{"formula": "GeSi₄C₅", "sg": "R3m", "xc": "DFT-LDA", "hole effective mass (harmonic mean over directions) [m0]": 0.522}
{"formula": "indium yttrium oxide InYO₃", "sg": "P3m1", "xc": "DFT (PBEsol)", "formation energy from the elements [eV per atom]": -2.57}